Ta2SiN in P4/mmm by DFT (PBEsol) → N(E) within ~0.2 eV of E_F 0.511 states/eV per atom, mean Fermi velocity ⟨v_F⟩ 6.478 10⁵ m/s